DFT results

* amorphous ternary oxide containing indium and zinc in a mole ratio of 1 to 2, O atom (bonded to 1 In and 3 Zn; 2.74 Å from the defect) at an O vacancy holding one H (charge +1; as H on metal; the missing O was bonded to 2 In and 2 Zn; nearest metals Zn at 1.9 Å, In at 2.1 Å, In at 2.2 Å, Zn at 2.7 Å and Zn at 3.4 Å): LAK on r2SCAN geometries (remark: such values missed their lab check; a learned potential made the glass; includes a lasting rearrangement of the glass; the sign means little, as η is near 1) ¹⁷O quadrupolar coupling constant C_Q 1.79 MHz
* ferroelectric orthorhombic hafnium(IV) oxide, hydrogen in an interstitial position complexed with hafnium-site yttrium (Hᵢ–Y_{Hf}), lowest formation energy configuration for each q: DD-r2SCAN (remark: not checked against measurements) Ω_rel for q = +1 with EF at the valence-band maximum 8.8 Å³, trace of the relaxation volume tensor for q = +1, EF at the CBM 10.6 Å³
* molybdenum hemicarbide (Mo₂C) [Pbcn], tantalum impurity atoms dissolved, rich limits from the elemental reference phases or the onset of spontaneous vacancy formation, neglecting secondary compound phases: optB86b-vdW on r2SCAN geometries (remark: the same calculation in r2SCAN missed its lab check) activation energy for Mo-vacancy-mediated diffusion at equilibrium under Mo-rich conditions, referenced to the most stable site 5.36 eV, equilibrium activation energy Q for diffusion via Mo vacancies in the C-rich limit, measured from its lowest-energy site 5.08 eV
* equilibrium between [Y(H₂O)₈]³⁺ + C₂H₄O₇P₂⁴⁻ and [Y(C₂H₄O₇P₂)(H₂O)₄]⁻ + 4 H₂O in water, ligand, in any protonation state: 1-hydroxyethane-1,1-diphosphonate: r2SCAN-D4/SMD//B3LYP-D4 with 12 explicit outer waters (remark: the same calculation in ωB97M-V/SMD missed its lab check; the method's mean absolute error on like measurements is 2.9 log units) log₁₀ K_bind (25 °C) 15.7
* amorphous form of Ga₂O₃, Ga atom (bonded to 5 O at 1.83 to 2.16 Å), defect-free quenched configuration #5: HSE06 on r2SCAN geometries (remark: such values missed their lab check; a learned potential made the glass) nuclear quadrupole coupling constant C_Q of ⁷¹Ga -21.5 MHz
* amorphous In-Ga-Zn oxide (In:Ga:Zn = 3:2:1), In atom (bonded to 5 O; 2.55 Å from the defect) at an O vacancy holding one H (charge +1; as H on metal; the missing O was bonded to 1 In and 2 Ga; nearest metals Ga at 1.7 Å, Ga at 2.1 Å, In at 2.5 Å, Ga at 3.0 Å and Zn at 3.6 Å): LAK on r2SCAN geometries (remark: such values missed their lab check, which had only other elements; a learned potential made the glass) ¹¹⁵In quadrupole coupling C_Q (eQV_zz/h) 134 MHz
* 4H-carborundum, silicon-site vanadium complexed with a silicon antisite on the carbon site, 4H polytype, charge +3, Cs symmetry, local vibrational mode: the highest of 4, mainly a stretch of C-Si: DFT-r2SCAN (remark: may lie within the host's longitudinal optical band) fraction of the mode's kinetic energy on a C atom 1.76 Å from the defect's Si atom 0.60, fractional contribution of the defect's silicon atom to the kinetic energy of the mode 0.23, angle between the c axis and the displacement of the defect Si atom 74 deg
* V_In with 3 added H near the a-HfO₂/a-In₂O₃ interface, 3.0 Å deep in a-In₂O₃, measured from interface 1: HISS (remark: one site in one model; the same calculation in HSE06 missed its lab check) (+2/0) charge transition level above the VBM of amorphous In₂O₃ 1.84 eV
* Ti₂AlC [P6₃/mmc], Geᵢ diffusion: RPBE on r2SCAN geometries (remark: not checked against measurements) in-plane migration barrier, (001) plane 0.16 eV, upper bound on the 3D migration barrier 7.12 eV, solution energy at the highest saddle point, relative to bulk Ge 0.52 eV
* cubic yttrium sesquioxide, yttrium-site silicon complexed with yttrium-site calcium (Si_{Y}–Ca_{Y}), charge -1, spin 1/2, on the Y site with 6 O at a mean 2.28 Å and the Y site with 6 O at a mean 2.28 Å, about C1 symmetry, nucleus: Si with 4 O at 1.66 to 1.70 Å, part of the defect, 3.75 Å from the atom with the most spin: DFT-HSE06 (remark: this charge is never the stable one; the isotropic part lacks core polarization) ²⁹Si isotropic hf coupling (Axx + Ayy + Azz)/3 -20.1 MHz, anisotropic HF interaction constant b for ²⁹Si (defined by A∥ = a + 2b) -0.72 MHz
* α-aluminum(III) oxide [R-3c], aluminum-site silicon complexed with aluminum-site germanium (Si_{Al}–Ge_{Al}), charge +1, spin 1/2, about C1 symmetry, nucleus: Si with 6 O at 1.73 to 1.88 Å, part of the defect, 3.69 Å from the atom with the most spin: PBEsol on HSE06 geometries (remark: this charge is never the stable one) ∫(ρ↑ − ρ↓) dV over the atom's Voronoi cell 0.004 electrons
* HfO₂ (polar orthorhombic Pca2₁) doped with Sc on 6.25% of the cation sublattice and charge-balanced by vacancies on 1.56% of O sites, (001)-oriented film at +2% epitaxial strain, biaxial, one Hf₃₀Sc₂O₆₃ special quasirandom structure, uniform switching through the t-phase: r2SCAN+rVV10 (remark: the tetragonal structure is no minimum here, so the path may pass by others) anion switching displacement relative to the cations (mean) 0.504 Å, average dynamical charge per anion along the switching path -1.86 e
* the second transition state in the aqueous cleavage of the Si-O bond of Si(OH)3-OC(O)CH3 (a cluster model of deposited SiO2) by HF, 3 further explicit waters, etchant at 1 mol/L, associative path; at this point: H transfer: B3LYP-D4/C-PCM interatomic distance r(Si-O) for the bond to the departing group 1.870 Å, imaginary frequency magnitude 113 cm-1
* amorphous ternary oxide containing indium and zinc in a mole ratio of 5 to 1, O atom (neighbours Zn at 1.94 Å (which has 4 O), Zn at 1.98 Å (4 O), In at 2.21 Å (6 O), In at 2.26 Å (5 O); 2.57 Å from the defect) at interstitial H (charge -1; as H on metal; nearest metals Zn at 1.7 Å, In at 2.0 Å, Zn at 2.5 Å, Zn at 3.2 Å and In at 3.3 Å): HSE06 ΔSCF on r2SCAN geometries (remark: not checked against measurements; a learned potential made the glass; usually not the lowest form at this charge; without the cell's charged background, about 0.2 eV higher per unit of positive charge) XPS chemical shift ΔEb of the O 1s level relative to its mean in the defect-free film -0.30 eV
* wurtzite AlN [P63mc], B on Al's site next to O on N's site, charge 0, spin 1/2, about Cs symmetry, nucleus: N with 1 B at 1.59 Å and 3 Al at 1.92 Å, 1.59 Å from the atom with the most spin, mean of 2 alike: DFT-HSE06 smallest-magnitude principal value of the ¹⁴N hyperfine tensor 10.0 MHz, intermediate-magnitude principal value of the ¹⁴N hyperfine tensor 10.3 MHz, principal ¹⁴N hyperfine coupling constant of largest magnitude 17.2 MHz, part of the ¹⁴N hyperfine constant a_iso due to core-electron spin polarization -1.28 MHz
* nickel at the Σ3 (111)[1-10] symmetric tilt grain boundary in fcc aluminum, areal solute density 1/0.83 nm⁻²: DFT-PBEsol (remark: only its sign in r2SCAN was checked against measurements; may depend on the cell's size) Rice-Wang strengthening energy per solute atom (positive = strengthening, negative = embrittling), solute left at its as-cleaved site 0.26 eV
* reaction Hf(cyclo[CCHCHCHCH])Cp(NH)Cl* → Hf(cyclo[CCHCHCHCH])CpCl* + NH* on Hf/N-terminated HfN(100): harmonic transition-state theory on r2SCAN+rVV10//rev-vdW-DF2 (remark: the same calculation in rev-vdW-DF2 missed its lab check on barriers) log10 of the rate constant of the forward reaction in s⁻¹ at 200 °C -3.8, log10 of the rate constant of the forward reaction in s⁻¹ at 300 °C -0.9, log10 of the rate constant of the forward reaction in s⁻¹ at 400 °C 1.1, log10 of the reverse rate constant in s⁻¹ at 300 °C, per site at unit coverages 7.7
* TaAl3 [I4/mmm], D022 structure, in shear on (110) along [1-11], other stresses relaxed: RPBE (remark: the same calculation in r2SCAN missed its lab check; in r2SCAN an instability sets in before the peak) theoretical strength in shear τth (first local maximum of the Cauchy stress) 12.6 GPa
* CO₂* on Ni/Si-terminated NiSi(111) precovered with 8.6 CO/nm², cell cross-section 1.16 nm^2: rev-vdW-DF2 (remark: the layer rearranges into a higher form than its reference, and a lower one may exist) Bader charge on the adsorbate (net) -1.43 e, work function change upon adsorption, ΔΦ 0.38 eV, highest unscaled harmonic adsorbate frequency ω_max 1714 cm-1
* α-cristobalite SiO2(101) with 4.9 single silanols per nm², band of the bend of CH bonded to two C and Ir (mixed with the skeletal bend at CH bonded to two C and Ir; rock of CH2 bonded to two C; the 5th highest in wavenumber of 5 such; one mode per cell) at the reacting site after the step O-H* + Ir(MeCp)(chd) → O-Ir(chd)* + MeCpH (chd = 1,3-cyclohexadiene), 1.6 nm² cell: DFT-PBEsol (remark: such values missed their lab check in r2SCAN+rVV10; the product may have lower forms) vibrational frequency in the harmonic approximation 819 cm-1
* AlN:Zn,Hf (16.7 and 16.7 cat%, respectively), layered hexagonal structure with the layers fixed flat, film constrained in plane to the (0001) net of the wurtzite phase, equibiaxial strain 0%, alloy modeled by one Al₃₂Zn₈Hf₈N₄₈ SQS: DFT-PBEsol (remark: not checked against measurements) relative energy (wurtzite film = 0) 283.7 meV per formula unit
* amorphous ternary oxide containing indium and gallium in a mole ratio of 2 to 1, In atom (bonded to 6 O; 3.61 Å from the defect) at an O vacancy (charge +2; the missing O was bonded to 4 In; nearest metals In at 1.8 Å, In at 2.3 Å, In at 2.5 Å, In at 2.8 Å and Ga at 3.5 Å): DFT-r2SCAN (remark: such values missed their lab check, which had only other elements; a learned potential made the glass; includes a lasting rearrangement of the glass) ¹¹⁵In quadrupole coupling C_Q (eQV_zz/h) -129 MHz, asymmetry ηQ of the quadrupole coupling tensor 0.16
* aluminium arsenide (AlAs) [F-43m], substitutional As on the Al site at the Al-core 90° Shockley partial, Burgers vector 1/6⟨112⟩, line along ⟨110⟩, glide plane (111), core structure: glide set, with the double-period reconstruction, one defect per 16.1 Å of line: DFT-r2SCAN dNN(As), bulk, q = +1 2.55 Å, net charge on the arsenic atom from Löwdin population analysis, for the bulk defect with total charge +1 0.25 e, m_Hirshfeld(As) in the bulk, q = +1 0.07 μB
* Be+Ge co-substituted rocksalt AlN (cation-site fractions: 16.7% Be, 16.7% Ge), fully relaxed, single Al₃₂Be₈Ge₈N₄₈ SQS: DFT (LDA) (remark: the same calculation in r2SCAN+rVV10 missed its lab check) ΔE vs. wurtzite (B4) 395.1 meV per formula unit